Computed values

## SmAgO₂ (space group R3̄m)
HSE06 results
remark: without spin-orbit coupling
complexity factor of the electrons in HSE06: 1.1
electron mass in HSE06, in the lightest direction: 0.39 mₑ
electron mass in HSE06, in the heaviest direction: 0.85 mₑ
least vertical distance from the electrons' band to the next, near its edge, in HSE06: 2.95 eV
assured complexity factor of the electrons in HSE06: 1.1
assured density-of-states mass of the electrons in HSE06: 0.63 mₑ

## ordered Sc₀.₅In₀.₅N (space group Pna2₁)
HSE06 results
complexity factor of the electrons in HSE06: 1
electron mass in HSE06, in the lightest direction: 0.44 mₑ
electron mass in HSE06, in the heaviest direction: 0.49 mₑ
least vertical distance from the electrons' band to the next, near its edge, in HSE06: 1.49 eV
assured complexity factor of the electrons in HSE06: 1
assured density-of-states mass of the electrons in HSE06: 0.46 mₑ

## Ho₃ScO₆ (space group Ia3̄)
HSE06 results
remark: without spin-orbit coupling
complexity factor of the electrons in HSE06: 0.9
electron mass in HSE06, in the lightest direction: 0.61 mₑ
electron mass in HSE06, in the heaviest direction: 0.61 mₑ
least vertical distance from the electrons' band to the next, near its edge, in HSE06: 0.71 eV
assured complexity factor of the electrons in HSE06: 0.9
assured density-of-states mass of the electrons in HSE06: 0.59 mₑ

## wurtzite-derived Mg₂SbN₃ (space group Cmc2₁)
HSE06 results
complexity factor of the electrons in HSE06: 1
electron mass in HSE06, in the lightest direction: 0.22 mₑ
electron mass in HSE06, in the heaviest direction: 0.28 mₑ
least vertical distance from the electrons' band to the next, near its edge, in HSE06: 2.49 eV
assured complexity factor of the electrons in HSE06: 1
assured density-of-states mass of the electrons in HSE06: 0.25 mₑ

## hexagonal InGaO3 (space group P63/mmc)
HSE06 results
complexity factor of the electrons in HSE06: 1
electron mass in HSE06, in the lightest direction: 0.24 mₑ
electron mass in HSE06, in the heaviest direction: 0.24 mₑ
least vertical distance from the electrons' band to the next, near its edge, in HSE06: 1.89 eV
assured complexity factor of the electrons in HSE06: 1
assured density-of-states mass of the electrons in HSE06: 0.24 mₑ

## pyrochlore cadmium pyroantimonate
HSE06 results
complexity factor of the electrons in HSE06: 1
electron mass in HSE06, in the lightest direction: 0.25 mₑ
electron mass in HSE06, in the heaviest direction: 0.25 mₑ
least vertical distance from the electrons' band to the next, near its edge, in HSE06: 2.95 eV
assured complexity factor of the electrons in HSE06: 1
assured density-of-states mass of the electrons in HSE06: 0.24 mₑ

## clinopyroxene CaZnGe₂O₆ (space group C2/c)
HSE06 results
complexity factor of the electrons in HSE06: 1
electron mass in HSE06, in the lightest direction: 0.35 mₑ
electron mass in HSE06, in the heaviest direction: 0.38 mₑ
least vertical distance from the electrons' band to the next, near its edge, in HSE06: 2.38 eV
assured complexity factor of the electrons in HSE06: 1
assured density-of-states mass of the electrons in HSE06: 0.36 mₑ

## Mg₃MoN₄ (space group Pmn2₁)
HSE06 results
complexity factor of the electrons in HSE06: 1.8
electron mass in HSE06, in the lightest direction: 2.27 mₑ
electron mass in HSE06, in the heaviest direction: 10.5 mₑ
least vertical distance from the electrons' band to the next, near its edge, in HSE06: 0.01 eV
assured complexity factor of the electrons in HSE06: 1.1
assured density-of-states mass of the electrons in HSE06: 2.81 mₑ

## barium metaniobate (space group Pmma)
HSE06 results
complexity factor of the electrons in HSE06: 5.2
electron mass in HSE06, in the lightest direction: 0.30 mₑ
electron mass in HSE06, in the heaviest direction: 21.26 mₑ
least vertical distance from the electrons' band to the next, near its edge, in HSE06: 0.00 eV
assured complexity factor of the electrons in HSE06: 5.2
assured density-of-states mass of the electrons in HSE06: 1.98 mₑ

## cubic calcium metatantalate
HSE06 results
complexity factor of the electrons in HSE06: 2.2
electron mass in HSE06, in the lightest direction: 0.57 mₑ
electron mass in HSE06, in the heaviest direction: 0.57 mₑ
least vertical distance from the electrons' band to the next, near its edge, in HSE06: 0.00 eV
assured complexity factor of the electrons in HSE06: 2.2
assured density-of-states mass of the electrons in HSE06: 0.97 mₑ

## Ag2ZnSiO4 (space group I-4)
HSE06 results
complexity factor of the electrons in HSE06: 1
electron mass in HSE06, in the lightest direction: 0.35 mₑ
electron mass in HSE06, in the heaviest direction: 0.39 mₑ
assured complexity factor of the electrons in HSE06: 1
assured density-of-states mass of the electrons in HSE06: 0.36 mₑ
least vertical distance from the electrons' band to the next, near its edge, in HSE06, up to 5 eV: 4.90 eV

## SrLa₂Sc₂O₇ (space group I4/mmm)
HSE06 results
complexity factor of the electrons in HSE06: 0.9
electron mass in HSE06, in the lightest direction: 0.70 mₑ
electron mass in HSE06, in the heaviest direction: 1.24 mₑ
least vertical distance from the electrons' band to the next, near its edge, in HSE06: 0.63 eV
assured complexity factor of the electrons in HSE06: 0.9
assured density-of-states mass of the electrons in HSE06: 0.78 mₑ

## La₃YO₆ (space group Ia3̄)
HSE06 results
complexity factor of the electrons in HSE06: 0.9
electron mass in HSE06, in the lightest direction: 0.63 mₑ
electron mass in HSE06, in the heaviest direction: 0.63 mₑ
least vertical distance from the electrons' band to the next, near its edge, in HSE06: 0.81 eV
assured complexity factor of the electrons in HSE06: 0.9
assured density-of-states mass of the electrons in HSE06: 0.61 mₑ

## orthorhombic beryllium silicon nitride
HSE06 results
complexity factor of the electrons in HSE06: 2
electron mass in HSE06, in the lightest direction: 0.35 mₑ
electron mass in HSE06, in the heaviest direction: 0.57 mₑ
least vertical distance from the electrons' band to the next, near its edge, in HSE06: 0.27 eV
assured complexity factor of the electrons in HSE06: 2
assured density-of-states mass of the electrons in HSE06: 0.75 mₑ

## calcite-type GaBO3 (space group R-3c)
HSE06 results
complexity factor of the electrons in HSE06: 1.2
electron mass in HSE06, in the lightest direction: 0.45 mₑ
electron mass in HSE06, in the heaviest direction: 1.57 mₑ
least vertical distance from the electrons' band to the next, near its edge, in HSE06: 2.19 eV
assured complexity factor of the electrons in HSE06: 1.2
assured density-of-states mass of the electrons in HSE06: 0.67 mₑ

## CdAu2SiO4 (space group I-4)
HSE06 results
complexity factor of the electrons in HSE06: 1
electron mass in HSE06, in the lightest direction: 0.54 mₑ
electron mass in HSE06, in the heaviest direction: 0.55 mₑ
assured complexity factor of the electrons in HSE06: 1
assured density-of-states mass of the electrons in HSE06: 0.54 mₑ
least vertical distance from the electrons' band to the next, near its edge, in HSE06, up to 5 eV: 4.47 eV

## cubic double perovskite strontium aluminum tantalate
HSE06 results
complexity factor of the electrons in HSE06: 1.9
electron mass in HSE06, in the lightest direction: 0.97 mₑ
electron mass in HSE06, in the heaviest direction: 0.97 mₑ
least vertical distance from the electrons' band to the next, near its edge, in HSE06: 0.00 eV
assured complexity factor of the electrons in HSE06: 1.9
assured density-of-states mass of the electrons in HSE06: 1.50 mₑ

## GaTa3O9 (space group C2/c)
HSE06 results
complexity factor of the electrons in HSE06: 2
electron mass in HSE06, in the lightest direction: 1.43 mₑ
electron mass in HSE06, in the heaviest direction: 5.32 mₑ
least vertical distance from the electrons' band to the next, near its edge, in HSE06: 0.18 eV
assured complexity factor of the electrons in HSE06: 0.9
assured density-of-states mass of the electrons in HSE06: 3.02 mₑ

## Bi₂Te₂O₇ (space group C2/m)
HSE06 results
complexity factor of the electrons in HSE06: 1.1
electron mass in HSE06, in the lightest direction: 0.86 mₑ
electron mass in HSE06, in the heaviest direction: 1.65 mₑ
least vertical distance from the electrons' band to the next, near its edge, in HSE06: 0.11 eV
assured complexity factor of the electrons in HSE06: 1.1
assured density-of-states mass of the electrons in HSE06: 1.25 mₑ

## Ba2InNbO6 (space group Fm-3m)
HSE06 results
complexity factor of the electrons in HSE06: 4.2
electron mass in HSE06, in the lightest direction: 2.39 mₑ
electron mass in HSE06, in the heaviest direction: 2.39 mₑ
least vertical distance from the electrons' band to the next, near its edge, in HSE06: 0.00 eV
assured complexity factor of the electrons in HSE06: 4.2
assured density-of-states mass of the electrons in HSE06: 5.46 mₑ

## pseudobrookite-type aluminium titanate
HSE06 results
complexity factor of the electrons in HSE06: 1
electron mass in HSE06, in the lightest direction: 1.66 mₑ
electron mass in HSE06, in the heaviest direction: 4.09 mₑ
least vertical distance from the electrons' band to the next, near its edge, in HSE06: 0.07 eV
assured complexity factor of the electrons in HSE06: 1
assured density-of-states mass of the electrons in HSE06: 2.75 mₑ

## xenotime-type scandium arsenate
HSE06 results
complexity factor of the electrons in HSE06: 1
electron mass in HSE06, in the lightest direction: 0.51 mₑ
electron mass in HSE06, in the heaviest direction: 0.59 mₑ
least vertical distance from the electrons' band to the next, near its edge, in HSE06: 1.12 eV
assured complexity factor of the electrons in HSE06: 1
assured density-of-states mass of the electrons in HSE06: 0.54 mₑ

## T2-MgAl2C2 (space group P-3m1)
HSE06 results
complexity factor of the electrons in HSE06: 6.2
electron mass in HSE06, in the lightest direction: 0.34 mₑ
electron mass in HSE06, in the heaviest direction: 0.46 mₑ
least vertical distance from the electrons' band to the next, near its edge, in HSE06: 2.05 eV
assured complexity factor of the electrons in HSE06: 6.2
assured density-of-states mass of the electrons in HSE06: 1.24 mₑ

## Ba₃P₆O₆N₈ (space group P3̄)
HSE06 results
complexity factor of the electrons in HSE06: 2.4
electron mass in HSE06, in the lightest direction: 1.20 mₑ
electron mass in HSE06, in the heaviest direction: 1.38 mₑ
least vertical distance from the electrons' band to the next, near its edge, in HSE06: 0.23 eV
assured complexity factor of the electrons in HSE06: 1.8
assured density-of-states mass of the electrons in HSE06: 1.80 mₑ

## PrTiSbO₆ (space group P312)
HSE06 results
remark: without spin-orbit coupling
complexity factor of the electrons in HSE06: 1.1
electron mass in HSE06, in the lightest direction: 0.75 mₑ
electron mass in HSE06, in the heaviest direction: 2.91 mₑ
least vertical distance from the electrons' band to the next, near its edge, in HSE06: 0.76 eV
assured complexity factor of the electrons in HSE06: 1.1
assured density-of-states mass of the electrons in HSE06: 1.08 mₑ

## Be2GeSiN4 (space group I-4)
HSE06 results
complexity factor of the electrons in HSE06: 1.5
electron mass in HSE06, in the lightest direction: 0.30 mₑ
electron mass in HSE06, in the heaviest direction: 0.45 mₑ
least vertical distance from the electrons' band to the next, near its edge, in HSE06: 0.02 eV
assured complexity factor of the electrons in HSE06: 1.5
assured density-of-states mass of the electrons in HSE06: 0.50 mₑ

## SrYSi₄N₇ (space group P6₃mc)
HSE06 results
complexity factor of the electrons in HSE06: 1
electron mass in HSE06, in the lightest direction: 0.45 mₑ
electron mass in HSE06, in the heaviest direction: 0.61 mₑ
least vertical distance from the electrons' band to the next, near its edge, in HSE06: 0.10 eV
assured complexity factor of the electrons in HSE06: 1
assured density-of-states mass of the electrons in HSE06: 0.48 mₑ

## ordered In₁.₅Al₀.₅O₃ (space group R3̄)
HSE06 results
complexity factor of the electrons in HSE06: 1
electron mass in HSE06, in the lightest direction: 0.26 mₑ
electron mass in HSE06, in the heaviest direction: 0.28 mₑ
assured complexity factor of the electrons in HSE06: 1
assured density-of-states mass of the electrons in HSE06: 0.26 mₑ
least vertical distance from the electrons' band to the next, near its edge, in HSE06, up to 5 eV: 3.81 eV

## La2Sn2O7 (space group Fd-3m)
HSE06 results
complexity factor of the electrons in HSE06: 1
electron mass in HSE06, in the lightest direction: 0.35 mₑ
electron mass in HSE06, in the heaviest direction: 0.35 mₑ
least vertical distance from the electrons' band to the next, near its edge, in HSE06: 1.83 eV
assured complexity factor of the electrons in HSE06: 1
assured density-of-states mass of the electrons in HSE06: 0.35 mₑ

## Bi₄O₇ (space group P1̄)
HSE06 results
complexity factor of the electrons in HSE06: 1.5
electron mass in HSE06, in the lightest direction: 0.64 mₑ
electron mass in HSE06, in the heaviest direction: 2.88 mₑ
least vertical distance from the electrons' band to the next, near its edge, in HSE06: 1.01 eV
assured complexity factor of the electrons in HSE06: 1.5
assured density-of-states mass of the electrons in HSE06: 1.48 mₑ

## delafossite AgAlO2 (space group R-3m)
HSE06 results
complexity factor of the electrons in HSE06: 1.3
electron mass in HSE06, in the lightest direction: 0.27 mₑ
electron mass in HSE06, in the heaviest direction: 1.05 mₑ
assured complexity factor of the electrons in HSE06: 1.3
assured density-of-states mass of the electrons in HSE06: 0.65 mₑ
least vertical distance from the electrons' band to the next, near its edge, in HSE06, up to 5 eV: 4.74 eV

## YInN₂ (space group Pna2₁)
HSE06 results
complexity factor of the electrons in HSE06: 1
electron mass in HSE06, in the lightest direction: 0.38 mₑ
electron mass in HSE06, in the heaviest direction: 0.38 mₑ
least vertical distance from the electrons' band to the next, near its edge, in HSE06: 1.73 eV
assured complexity factor of the electrons in HSE06: 1
assured density-of-states mass of the electrons in HSE06: 0.37 mₑ